- LiSnN (space group C2/m, monoclinic): r2SCAN+rVV10 reflectance (450 nm) 33 %, reflectance (550 nm) 30 %, reflectance (633 nm) 33 %, reflectance (650 nm) 34 %
- Sc2TiPt3 (space group Immm): r²SCAN reflectance (450 nm) 45 %, reflectance (550 nm) 53 %, reflectance (633 nm) 51 %, reflectance (650 nm) 51 %
- Y3ScMg4 (space group P4/mmm, tetragonal): r²SCAN reflectance (450 nm) 55 %, reflectance (550 nm) 54 %, reflectance (633 nm) 55 %, reflectance (650 nm) 54 %
- Cu3Al (space group Pm-3n): r²SCAN reflectance (450 nm) 65 %, reflectance (550 nm) 69 %, reflectance (633 nm) 58 %, reflectance (650 nm) 57 %
- La3YS4 (space group C2/m, monoclinic): r²SCAN reflectance (450 nm) 25 %, reflectance (550 nm) 33 %, reflectance (633 nm) 66 %, reflectance (650 nm) 70 %
- Mg4Rh3Ag (space group R-3m, rhombohedral): r²SCAN reflectance (450 nm) 54 %, reflectance (550 nm) 59 %, reflectance (633 nm) 62 %, reflectance (650 nm) 63 %
- TaV2Mo2 (space group R-3m, rhombohedral): r²SCAN reflectance (450 nm) 56 %, reflectance (550 nm) 60 %, reflectance (633 nm) 61 %, reflectance (650 nm) 61 %
- La8RuGa2 (space group C2/m, monoclinic): r²SCAN reflectance (450 nm) 63 %, reflectance (550 nm) 61 %, reflectance (633 nm) 61 %, reflectance (650 nm) 62 %
- SrPt3O4 (space group Pm-3n, cubic): r²SCAN reflectance (450 nm) 30 %, reflectance (550 nm) 33 %, reflectance (633 nm) 42 %, reflectance (650 nm) 42 %
- Ba2AgAuP2 (space group P-6m2): r2SCAN+rVV10 reflectance (450 nm) 39 %, reflectance (550 nm) 46 %, reflectance (633 nm) 40 %, reflectance (650 nm) 39 %
- BaPdAg2In (space group Imm2): r²SCAN reflectance (450 nm) 53 %, reflectance (550 nm) 60 %, reflectance (633 nm) 65 %, reflectance (650 nm) 66 %
- LaCu (space group Cmcm, orthorhombic): r²SCAN reflectance (450 nm) 43 %, reflectance (550 nm) 61 %, reflectance (633 nm) 63 %, reflectance (650 nm) 64 %
- delta′-NbN (space group P63/mmc): r²SCAN reflectance (450 nm) 49 %, reflectance (550 nm) 44 %, reflectance (633 nm) 45 %, reflectance (650 nm) 44 %
- TmPdAs (space group Pnma, orthorhombic): r²SCAN reflectance (450 nm) 45 %, reflectance (550 nm) 48 %, reflectance (633 nm) 47 %, reflectance (650 nm) 47 %
- Cr2Rh3 (space group I4/mmm, tetragonal): r²SCAN reflectance (450 nm) 61 %, reflectance (550 nm) 64 %, reflectance (633 nm) 70 %, reflectance (650 nm) 71 %
- K3Ag2Cl7 (space group I4/mmm, tetragonal): r2SCAN+rVV10 reflectance (450 nm) 1 %, reflectance (550 nm) 8 %, reflectance (633 nm) 28 %, reflectance (650 nm) 31 %
- BaPtZn2Ge (space group I4mm, tetragonal): r²SCAN reflectance (450 nm) 58 %, reflectance (550 nm) 62 %, reflectance (633 nm) 57 %, reflectance (650 nm) 56 %
- ScFeBC (space group P4/nmm, tetragonal): r²SCAN reflectance (450 nm) 46 %, reflectance (550 nm) 46 %, reflectance (633 nm) 46 %, reflectance (650 nm) 47 %
- MgPd5P (space group P4/mmm, tetragonal): r²SCAN reflectance (450 nm) 56 %, reflectance (550 nm) 60 %, reflectance (633 nm) 62 %, reflectance (650 nm) 61 %
- LiRhH3 (space group Pm-3m, cubic): r²SCAN reflectance (450 nm) 54 %, reflectance (550 nm) 41 %, reflectance (633 nm) 57 %, reflectance (650 nm) 61 %
- Sr2Pt4AuAs3 (space group P-4m2, tetragonal): r²SCAN reflectance (450 nm) 45 %, reflectance (550 nm) 54 %, reflectance (633 nm) 47 %, reflectance (650 nm) 45 %
- PuFeC2 (space group P4/nmm): r²SCAN reflectance (450 nm) 46 %, reflectance (550 nm) 51 %, reflectance (633 nm) 55 %, reflectance (650 nm) 55 %
- Ba4AgTe3 (space group Pmmm, orthorhombic): r2SCAN+rVV10 reflectance (450 nm) 31 %, reflectance (550 nm) 24 %, reflectance (633 nm) 19 %, reflectance (650 nm) 18 %
- Y3Cu2Sn4 (space group C2/m, monoclinic): r²SCAN reflectance (450 nm) 50 %, reflectance (550 nm) 50 %, reflectance (633 nm) 52 %, reflectance (650 nm) 52 %
- MoCr (space group Pm-3m, cubic): r²SCAN reflectance (450 nm) 58 %, reflectance (550 nm) 61 %, reflectance (633 nm) 61 %, reflectance (650 nm) 61 %
- Sc3MgZn4 (space group I4/mmm): r²SCAN reflectance (450 nm) 51 %, reflectance (550 nm) 47 %, reflectance (633 nm) 46 %, reflectance (650 nm) 46 %
- ScRh4ZnAl2 (space group P4/mmm, tetragonal): r²SCAN reflectance (450 nm) 43 %, reflectance (550 nm) 52 %, reflectance (633 nm) 49 %, reflectance (650 nm) 49 %
- Hf6AlSn (space group P4/mmm, tetragonal): r²SCAN reflectance (450 nm) 53 %, reflectance (550 nm) 55 %, reflectance (633 nm) 58 %, reflectance (650 nm) 59 %
- TiNi2Al3 (space group P4/mmm): r²SCAN reflectance (450 nm) 45 %, reflectance (550 nm) 53 %, reflectance (633 nm) 56 %, reflectance (650 nm) 56 %
- NbGa (space group Cmcm, orthorhombic): r²SCAN reflectance (450 nm) 47 %, reflectance (550 nm) 49 %, reflectance (633 nm) 52 %, reflectance (650 nm) 53 %
- HfZrNi4In2 (space group P-6m2, hexagonal): r²SCAN reflectance (450 nm) 48 %, reflectance (550 nm) 45 %, reflectance (633 nm) 38 %, reflectance (650 nm) 39 %
- GdZn2 (space group Imma, orthorhombic): r²SCAN reflectance (450 nm) 44 %, reflectance (550 nm) 55 %, reflectance (633 nm) 59 %, reflectance (650 nm) 59 %